Computed values

compound	system	method	remark	NQCC C_Q for ¹⁷O [MHz]	η (EFG)
InGaZnO4 with an amorphous structure	O atom (bonded to 1 In, 1 Ga and 2 Zn; 3.00 Å from the defect) at an O vacancy holding one H (charge -1; as H on metal; the missing O was bonded to 2 Ga and 1 Zn; nearest metals Ga at 1.9 Å, Zn at 2.5 Å, Ga at 2.9 Å, Ga at 3.1 Å and In at 3.6 Å)	r²SCAN	such values missed their lab check; a learned potential made the glass; metals trap two of the electrons, and in HSE06 such forms are almost never as stable as charge +1; includes a lasting rearrangement of the glass	2.27	0.48